DFT results

Formula	Symmetry	Functional	E_form [eV/atom]
CuGaSeS	#24	r²SCAN	-0.64
intermetallic Hf3Ga	#63	r²SCAN	-0.29
intermetallic Ti2Zn3Ga3	#47	r²SCAN	-0.41
KCd2IO6	#146	r²SCAN	-1.02